Simulation summary

r2SCAN meta-GGA predicts that Sc3Ru2Cu in #65 has a plasma frequency of 4.36 eV, a rms Fermi velocity of 5.34 ×10⁵ m/s, a resistivity times mean free path of 14.6 ×10⁻¹⁶ Ω m², a lowest plasma frequency of 4.03 eV, a highest plasma frequency of 4.53 eV and a resistivity times mean free path along best axis of 13.2 ×10⁻¹⁶ Ω m².
r2SCAN meta-GGA predicts that Sr2ZnNbO6 in P21/c has a plasma frequency of 2.07 eV, a rms Fermi velocity of 2.78 ×10⁵ m/s, a resistivity times mean free path of 35.4 ×10⁻¹⁶ Ω m², a lowest plasma frequency of 2.04 eV, a highest plasma frequency of 2.09 eV and a resistivity times mean free path along best axis of 34.7 ×10⁻¹⁶ Ω m².
r2SCAN meta-GGA gives BaMgIr in P4/nmm a plasma frequency of 4.08 eV, a rms Fermi velocity of 5.48 ×10⁵ m/s, a resistivity times mean free path of 17.6 ×10⁻¹⁶ Ω m², a lowest plasma frequency of 3.00 eV, a highest plasma frequency of 4.52 eV and a resistivity times mean free path along best axis of 15.1 ×10⁻¹⁶ Ω m².
r2SCAN meta-GGA predicts that Zr9Nb4O3 in #194 has a plasma frequency of 1.97 eV, a rms Fermi velocity of 2.19 ×10⁵ m/s, a resistivity times mean free path of 29.3 ×10⁻¹⁶ Ω m², a lowest plasma frequency of 1.91 eV, a highest plasma frequency of 2.09 eV and a resistivity times mean free path along best axis of 23.7 ×10⁻¹⁶ Ω m².
r2SCAN meta-GGA predicts that Pd3Cu3Au2 in #47 has a plasma frequency of 6.10 eV, a rms Fermi velocity of 7.63 ×10⁵ m/s, a resistivity times mean free path of 10.7 ×10⁻¹⁶ Ω m², a lowest plasma frequency of 5.96 eV, a highest plasma frequency of 6.30 eV and a resistivity times mean free path along best axis of 10.3 ×10⁻¹⁶ Ω m².
r2SCAN meta-GGA predicts that Cu8AuZn4 in #25 has a plasma frequency of 6.96 eV, a rms Fermi velocity of 9.21 ×10⁵ m/s, a resistivity times mean free path of 10.1 ×10⁻¹⁶ Ω m², a lowest plasma frequency of 6.20 eV, a highest plasma frequency of 7.54 eV and a resistivity times mean free path along best axis of 8.93 ×10⁻¹⁶ Ω m².
r2SCAN meta-GGA gives LaMgAuIn in F-43m a plasma frequency of 5.23 eV, a rms Fermi velocity of 8.44 ×10⁵ m/s and a resistivity times mean free path of 15.3 ×10⁻¹⁶ Ω m².
r2SCAN meta-GGA predicts that Y3Tl5 in #63 has a plasma frequency of 3.20 eV, a rms Fermi velocity of 4.72 ×10⁵ m/s, a resistivity times mean free path of 24.1 ×10⁻¹⁶ Ω m², a lowest plasma frequency of 3.04 eV, a highest plasma frequency of 3.32 eV and a resistivity times mean free path along best axis of 23.0 ×10⁻¹⁶ Ω m².
r2SCAN meta-GGA predicts that W6Mo5Cr in #2 has a plasma frequency of 6.79 eV, a rms Fermi velocity of 7.45 ×10⁵ m/s, a resistivity times mean free path of 8.47 ×10⁻¹⁶ Ω m², a lowest plasma frequency of 6.46 eV, a highest plasma frequency of 7.01 eV and a resistivity times mean free path along best axis of 7.86 ×10⁻¹⁶ Ω m².
r2SCAN+rVV10 gives La4Bi2SbTe in P2/m a plasma frequency of 3.02 eV, a rms Fermi velocity of 6.38 ×10⁵ m/s, a resistivity times mean free path of 34.4 ×10⁻¹⁶ Ω m², a lowest plasma frequency of 2.99 eV, a highest plasma frequency of 3.04 eV and a resistivity times mean free path along best axis of 33.8 ×10⁻¹⁶ Ω m².
r2SCAN meta-GGA gives TiNbSb in #62 a plasma frequency of 2.72 eV, a rms Fermi velocity of 3.18 ×10⁵ m/s, a resistivity times mean free path of 22.4 ×10⁻¹⁶ Ω m², a lowest plasma frequency of 2.37 eV, a highest plasma frequency of 2.96 eV and a resistivity times mean free path along best axis of 19.4 ×10⁻¹⁶ Ω m².
r2SCAN meta-GGA gives Y2ScP3 in #139 a plasma frequency of 1.93 eV, a rms Fermi velocity of 6.10 ×10⁵ m/s, a resistivity times mean free path of 82.2 ×10⁻¹⁶ Ω m², a lowest plasma frequency of 1.88 eV, a highest plasma frequency of 2.04 eV and a resistivity times mean free path along best axis of 72.4 ×10⁻¹⁶ Ω m².
r2SCAN+rVV10 predicts that germanium(II) sulfide (GeS) in #38 has a plasma frequency of 1.37 eV, a rms Fermi velocity of 5.51 ×10⁵ m/s, a resistivity times mean free path of 150 ×10⁻¹⁶ Ω m², a lowest plasma frequency of 1.27 eV, a highest plasma frequency of 1.50 eV and a resistivity times mean free path along best axis of 132 ×10⁻¹⁶ Ω m².
r2SCAN+rVV10 gives Sr3Ga2 in #139 a plasma frequency of 2.64 eV, a rms Fermi velocity of 4.91 ×10⁵ m/s, a resistivity times mean free path of 39.2 ×10⁻¹⁶ Ω m², a lowest plasma frequency of 2.10 eV, a highest plasma frequency of 2.87 eV and a resistivity times mean free path along best axis of 32.7 ×10⁻¹⁶ Ω m².
r2SCAN meta-GGA gives PuPt2GeH in #63 a plasma frequency of 2.53 eV, a rms Fermi velocity of 3.16 ×10⁵ m/s, a resistivity times mean free path of 25.4 ×10⁻¹⁶ Ω m², a lowest plasma frequency of 1.75 eV, a highest plasma frequency of 3.33 eV and a resistivity times mean free path along best axis of 14.7 ×10⁻¹⁶ Ω m².
r2SCAN meta-GGA predicts that SrMg2AuZn in I4mm has a plasma frequency of 5.90 eV, a rms Fermi velocity of 7.53 ×10⁵ m/s, a resistivity times mean free path of 11.6 ×10⁻¹⁶ Ω m², a lowest plasma frequency of 5.85 eV, a highest plasma frequency of 5.93 eV and a resistivity times mean free path along best axis of 10.9 ×10⁻¹⁶ Ω m².